DFT results

| Crystal | Symmetry | Theory | Color coordinate L* | Color coordinate a* | b* | Chroma (C*_ab) |
|---|---|---|---|---|---|---|
| tetragonal Pd6Zn2As (palladium zinc arsenide) | P42/mnm, No. 136 | r2SCAN | 80 | 0.00 | 4 | 4 |
| orthorhombic Ba3Au4Sb4 (barium gold antimonide) | Immm, No. 71 | r2SCAN+rVV10 | 70 | 0.00 | 2 | 2 |
| cubic Y-Ag-Al compound Y4AgAl12 | Im-3m, No. 229 | r2SCAN | 81 | 3 | -4 | 5 |
| cubic Sc-Zr-Ni-Pt compound ScZrNiPt | F-43m, No. 216 | r2SCAN | 70 | 5 | 6 | 8 |